Simulation summary

With r2SCAN+rVV10, we obtain for HgGeS (P2₁/m) a calculated band gap of 0.5 eV.
With r²SCAN, we obtain for Ga₂Nd₅ (C2/c) a volume of 31 Å³ per atom.
Calculations on Ti₅Ni₃Li₄O₁₆ (Cm) with HSE06, on the structure from r2SCAN+U yield an electronic permittivity of 5.03.
With r2SCAN+rVV10, we obtain for Al₃ZnZr₂ (R3̄m) a density of 5.30 g/cm³, an energy above competing phases of -20 meV/atom, a cohesive energy of 4.73 eV/atom and a states at Fermi level of 0.42 per eV per atom.
Calculations on CoLaN₃ (C2/m) (temperature: 900, carriers: electrons, doping: 19) with r2SCAN's bands with HSE06's correction to the gap (with spin-orbit coupling) yield a calculated band gap with spin-orbit coupling of 1.35 eV.
In experiments on ZnSiAs2 (I-42d), the refractive index is 3.19 (chalcopyrite, at 10600 nm). With r2SCAN+rVV10 with independent particles and HSE06's gap, at long wavelengths, we obtain for chalcopyrite zinc silicon arsenide a long-wave birefringence by independent particles of 0.020 and a long-wave refractive index by independent particles of 3.22.
With r²SCAN, we obtain for tetragonal Mo2B (I4/mcm) a root-mean-square Fermi velocity of 4.87 10⁵ m/s, a plasma frequency along a of 5.54 eV, a plasma frequency along b of 5.54 eV and a plasma frequency along c of 6.21 eV.
With HSE06, we obtain for antifluorite K2O (Fm-3m) a calculated band gap of 3.1 eV.